DFT results

## SrCo2Al3 (P6/mmm)
HSE06 results
calculated band gap: 0.00 eV

## YWN3 (Pm)
WC results
hole mass (harmonic mean over directions): 0.458 m_e

## BaSrIn2N2 (Imma)
PET-OMAD-S (machine-learned potential) results
volume: 21.9 Å³/atom

## Ni2AuIn (P4/mmm)
rev-vdW-DF2 results
remark: without LO-TO splitting
top optical phonon: 218 cm-1

## Zn2STe (R3m)
PBEsol results
lowest optical phonon at the zone centre (negative if imaginary): 35.04 cm⁻¹

## NaLi3Cl3Br (Pm-3m)
BEEF-vdW results
energy of mixing from Li4Cl3Br and Na4Cl3Br in the Pm-3m structure: 19.27 meV/atom
Poisson's ratio (Hill average): 0.228
longitudinal speed of sound in a polycrystal: 4.740 km/s
transverse speed of sound in a polycrystal: 2.814 km/s
elastic Debye temperature: 343.4 K

## BiSbSSe2 (Cm)
r²SCAN+D3(BJ) results
hole mass (harmonic mean over directions): 0.485 m_e
highest zone-centre vibration of the computed cell: 249.2 cm⁻¹

## Zr3PdPt2Zn3In3 (Imm2)
BEEF-vdW results
remark: doubtful: it includes the strain energy of another functional's geometry
energy of mixing from ZrPtZnIn and ZrPdZnIn in the F-43m structure: -1.434 meV/atom

## MgCdZn2Se4 (Pmm2)
HSE06 results
calculated band gap: 2.32 eV

## Y2PdGa (P4/mmm)
PBEsol results
elastic constant C13: 68.92 GPa
elastic constant C33: 103.1 GPa
elastic constant C44: 39.28 GPa
Drude plasma energy (mean over directions): 3.736 eV
Drude plasma energy (in the basal plane): 3.779 eV
Drude plasma energy (along c): 3.649 eV

## Ta2Al (P6_3/mmc)
PBEsol results
volume: 16.7 Å³/atom

## Y2PdAg (P4/mmm)
HSE03 results
remark: without LO-TO splitting
top optical phonon: 168 cm-1

## LaMnPb (P4/nmm)
SevenNet-0 (machine-learned potential) results
remark: not the ground state
lowest optical phonon at the zone centre (negative if imaginary): 42.02 cm⁻¹

## FeCo2Pd (P4mm)
vdW-DF-cx results
density of states within about 0.2 eV of the Fermi level: 0.822 states/eV per atom
mean Fermi velocity: 3.518 10⁵ m/s
spin polarisation near the Fermi level: -58.77 %
largest spin moment on one atom: 2.720 μB

## InGaSe2 (Pmn21)
r²SCAN results
remark: doubtful: it relaxed to a cell whose proportions differ from the given one's by over 8%
mean electron mass: 0.34 m_e

## Ca3MgAg5La3 (Imm2)
PBEsol results
longitudinal speed of sound in a polycrystal: 3.568 km/s
transverse speed of sound in a polycrystal: 1.829 km/s
elastic Debye temperature: 206.1 K

## Sn2CGe (I-42d)
PET-OMAD-S (machine-learned potential) results
remark: without LO-TO splitting
top optical phonon: 552 cm-1

## lithium indium diselenide (LiInSe2) (I4_1/amd)
r²SCAN results
density: 5.294 g/cm³
mean distance to the nearest neighbour: 2.697 Å
lattice constant a: 5.608 Å
lattice constant c: 11.16 Å
mean distance from the Se site to its 5 nearest neighbours: 2.778 Å
experiment: LiInSe2 (orthorhombic, Pna21): density = 4.47 g/cm³

## Ti2Ag (I4/mmm), -1% uniaxial strain along [001]
TM results
density of states within about 0.2 eV of the Fermi level: 0.582 states/eV per atom
mean Fermi velocity: 3.623 10⁵ m/s

## Lu5In (P4/mmm)
r²SCAN results
elastic constant C33: 64.11 GPa
elastic constant C44: 35.75 GPa
Poisson's ratio (Hill average): 0.280
longitudinal speed of sound in a polycrystal: 2.898 km/s
transverse speed of sound in a polycrystal: 1.601 km/s
elastic Debye temperature: 175.7 K

## Ti3Au (P4/mmm), on the lattice of Ti3Cu
HSE06 results
density of states within about 0.2 eV of the Fermi level: 0.644 states/eV per atom
mean Fermi velocity: 2.955 10⁵ m/s

## Sc2TiPt3 (Immm)
SevenNet-l3i5 (machine-learned potential) results
energy of formation: -1.17 eV/atom

## MgCu2SnTeSe3 (Cm)
MACE-MPA-0 (machine-learned potential) results
bulk modulus: 48 GPa

## copper aluminum ditelluride (CuAlTe2) (Pm), at 2 GPa
rVV10 results
remark: without LO-TO splitting
top optical phonon: 331 cm-1